{"formula": "Mg3ZrCu4", "sg": "#229", "xc": "PET-OMat-S (machine-learned potential)", "shear modulus (Hill average) [GPa]": 25.47, "Young's modulus (Hill average) [GPa]": 68.80, "elastic constant C11 [GPa]": 96.34, "elastic constant C12 [GPa]": 67.15, "elastic constant C44 [GPa]": 36.97, "Poisson's ratio (Hill average)": 0.351}
{"formula": "orthorhombic strontium difluoride", "xc": "r²SCAN", "shear modulus (Hill average) [GPa]": 30.06, "Young's modulus (Hill average) [GPa]": 79.60, "Poisson's ratio (Hill average)": 0.324, "longitudinal speed of sound in a polycrystal [km/s]": 4.944, "transverse speed of sound in a polycrystal [km/s]": 2.522, "expt.": "SrF2 (Fm-3m): Young's modulus 88 GPa (298 K), longitudinal speed of sound 5.208 km/s (300 K, Hill average of single-crystal elastic constants); SrF2 (cubic, Fm-3m): Poisson's ratio 0.29 (293 K, polycrystal average from single-crystal data); SrF2 (fluorite, Fm-3m): shear modulus 34.91 GPa (295 K, Hill average of single-crystal constants, ultrasonic pulse), transverse speed of sound 2.856 km/s (295 K, Hill average of single-crystal constants, ultrasonic pulse)"}
{"formula": "BSiPN4", "sg": "#146", "xc": "PET-OMat-S (machine-learned potential)", "shear modulus (Hill average) [GPa]": 94.36, "Young's modulus (Hill average) [GPa]": 245.5, "elastic constant C11 [GPa]": 439.6, "elastic constant C12 [GPa]": 112.1, "elastic constant C13 [GPa]": 100.4, "elastic constant C33 [GPa]": 355.0}
{"formula": "ZnAl2ZrN4", "sg": "#6", "xc": "GGA-PBEsol", "shear modulus (Hill average) [GPa]": 70.78, "Young's modulus (Hill average) [GPa]": 186.6, "Poisson's ratio (Hill average)": 0.318, "longitudinal speed of sound in a polycrystal [km/s]": 7.566, "transverse speed of sound in a polycrystal [km/s]": 3.906}